Calculations on an In_Ge center (site 2 of 5) in monoclinic Ge5Se3SnTe3 (Cm) (10% In) with r2SCAN yield a lattice constant a of 15.00 Å, a lattice parameter b of 4.109 Å, a c-axis lattice parameter of 12.03 Å, a doped-site bond distance d_avg, averaged over the 3 nearest neighbours of 2.862 Å and a change in average atomic volume of 0.882 %. With MS-B86bl, we obtain for the (100) surface of SrS3 (Aea2) (10.1 Å film) (remark: doubtful: this method may have relaxed the cell to another structure than the given one) an EA of 3.19 eV. With HISS, we obtain for tetragonal manganese oxide MnO2 (I4/m) (remark: not the ground state) a net magnetic moment μ of 1.00 μB per atom. Calculations on a v_O[0] center (2-fold site) in rhombohedral barium strontium vanadium oxide Ba2SrV2O8 (R-3m) (26-atom cell, from the pure elements) with r2SCAN (remark: doubtful: the cell's symmetry or starting geometry may have kept it from a lower structure) yield a ΔEf of 5.45 eV. With r2SCAN, we obtain for a Cl_O center in rhombohedral barium strontium ruthenium oxide Ba2SrRuO6 (R-3) (1 in 24) (remark: not the ground state) an electronic density of states near the Fermi level (within about 0.4 eV) of 0.305 states/eV per atom, a spin polarization near the Fermi level of 98.41 %, a total magnetization of the cell of 9 μ_B and a max. atomic spin moment ms of 1.494 μ_B. Calculations on a nanosheet of monoclinic Mo2S4Te2W (Cm) (1 layer) with PET-OMat-S+D3(BJ) (machine-learned potential) yield a ΔHf of -0.63 eV per atom. With WC, we obtain for the (10-10) surface of hexagonal Hf2Zr7 intermetallic (P-62m) (22.4 Å film) an electronic density of states near the Fermi level (within about 0.2 eV) of 1.297 states/eV per atom. With HSE06, we obtain for monoclinic strontium yttrium silver selenide Sr2YAgSe4 (P2/m) a D_calc of 5.231 g/cm3, an average nearest-neighbor distance of 2.944 Å, a lattice constant a of 7.325 Å, a lattice parameter b of 4.274 Å, a c-axis lattice parameter of 7.407 Å and an interaxial angle β in the conventional cell of 109.7 degrees. Calculations on a P_O center (5-fold site) in orthorhombic barium oxide BaO3 (Aea2) (4.17% P) with r2SCAN (remark: doubtful: the cell isn't fully relaxed) yield a total magnetization of the cell of 1 μ_B and a max. atomic spin moment ms of 0.112 μ_B. Calculations on the (11-20) surface of hexagonal barium gallium silicide Ba2Ga3Si (P-6m2) (4.3 Å film) with BLYP (remark: doubtful: it includes the strain energy of another functional's geometry) yield a γ_surf of 0.49 J/m2. With rVV10, we obtain for a nanosheet of trigonal CNb2SSe (P3m1) (3 layers) a cleavage energy Ecl of 0.56 J/m2. Calculations on PbGeSe3 (P2/m) with LDA (remark: doubtful: it includes the strain energy of another functional's geometry) yield a mixing energy relative to Ge2Se3 and Pb2Se3 in the R-3m structure of 40.16 meV atom⁻¹. With PET-OMat-S (machine-learned potential), we obtain for Sb substituting for Sn (5-fold site) in Ba2Pd4Sn3Bi (C222) (1 in 9) a ΔE_sub of -0.22 eV. Calculations on monoclinic AsP3Pt2Rb8 (Cm) with MACE-MPA-0 (machine-learned potential) yield a shear modulus (VRH average) of 4.59 GPa, a polycrystalline Young's modulus (Hill) of 12.50 GPa, a highest Gamma-point phonon wavenumber of the calculated cell of 360.9 1/cm, a mixing energy relative to Rb4PtAs2 and Rb4PtP2 in the R-3m structure of -0.692 meV atom⁻¹, a VRH Poisson's ratio of 0.362 and a longitudinal sound velocity vl (polycrystalline) of 2.392 km/s. With LDA, we obtain for the (100) surface of tetragonal Hf2Ni2Au intermetallic (P4/mbm) (10.4 Å film) (remark: doubtful: it includes the strain energy of another functional's geometry) a γ_surf of 2.37 J/m2. Calculations on tetragonal B2C2Sr (I4/mcm) with r2SCAN yield a volume per atom of 11.9 Å^3/atom.